Heusler LiPd2Ge (space group Fm-3m) was studied in r²SCAN, where its mean density of states in a window of roughly ±0.2 eV centred on E_F equals 0.416 states/eV per atom and its mean Fermi velocity ⟨v_F⟩ equals 7.746 10⁵ m/s. Pt2Si (space group I4/mmm) (under 5 GPa) was studied in PBEsol, where its mean density of states in a window of roughly ±0.2 eV centred on E_F equals 0.250 states/eV per atom, its mean Fermi velocity ⟨v_F⟩ equals 10.43 10⁵ m/s, its G_VRH equals 72.96 GPa, its VRH Young's modulus equals 199.8 GPa, its c11 equals 344.3 GPa and its c12 equals 240.1 GPa. NiAs-type SnCu was studied in vdW-DF-cx, where its mean density of states in a window of roughly ±0.2 eV centred on E_F equals 0.320 states/eV per atom and its mean Fermi velocity ⟨v_F⟩ equals 11.41 10⁵ m/s. Within LDA, Nb3Ru2Al (space group P4/mmm) is found to have a mean density of states in a window of roughly ±0.2 eV centred on E_F of 0.779 states/eV per atom. Within PBEsol, AlTaC2 (space group R-3m) is found to have a mean density of states in a window of roughly ±0.2 eV centred on E_F of 0.158 states/eV per atom, a mean Fermi velocity ⟨v_F⟩ of 7.580 10⁵ m/s, a G_VRH of 149.4 GPa, a VRH Young's modulus of 376.4 GPa, a c11 of 542.3 GPa and a c12 of 133.9 GPa. TiP2 (space group P6/mmm) was studied in LDA, where its mean density of states in a window of roughly ±0.2 eV centred on E_F equals 0.780 states/eV per atom and its mean Fermi velocity ⟨v_F⟩ equals 5.117 10⁵ m/s. Ta (space group Im-3m) was studied in PBEsol, where its mean density of states in a window of roughly ±0.2 eV centred on E_F equals 1.306 states/eV per atom, its mean Fermi velocity ⟨v_F⟩ equals 6.127 10⁵ m/s, its G_VRH equals 70.37 GPa, its VRH Young's modulus equals 189.8 GPa, its c11 equals 291.1 GPa and its c12 equals 168.5 GPa. In experiments on it, the shear modulus is 68.9 GPa (fiber), the Young's modulus is 186 GPa (wire), the C11 is 260.2 GPa (bcc, 298 K) and the C12 is 161 GPa (bcc, single crystal, 298 K). Sr2CuO3 (space group Immm) was studied in r²SCAN, where its mean density of states in a window of roughly ±0.2 eV centred on E_F equals 0.116 states/eV per atom. TiMoVC2 (space group R3m) was studied in LDA, where its mean density of states in a window of roughly ±0.2 eV centred on E_F equals 0.411 states/eV per atom. PbSn2 (space group Fm-3m) was studied in PBEsol, where its mean density of states in a window of roughly ±0.2 eV centred on E_F equals 0.422 states/eV per atom, its c11 equals 35.09 GPa, its c12 equals 45.50 GPa and its c44 equals -8.83 GPa. TaSiC2 (space group P-4m2) was studied in r²SCAN, where its mean density of states in a window of roughly ±0.2 eV centred on E_F equals 0.217 states/eV per atom. Zr2Ni (space group I4/mcm) was studied in LDA, where its mean density of states in a window of roughly ±0.2 eV centred on E_F equals 0.969 states/eV per atom.